| compound | functional | nearest-neighbor V distance at the lowest-energy site [Å] | vertical adatom height in the most favourable adsorption site, referenced to the clean surface's outermost atom [Å] | Bader charge in the most favourable adsorption site [e] | size of the adatom's Hirshfeld spin moment at its lowest-energy binding site [μB] |
|---|---|---|---|---|---|
| individual Ir atom on the (110) surface of V | DFT (PBEsol) | 2.29 | 1.70 | -1.04 | 0.00 |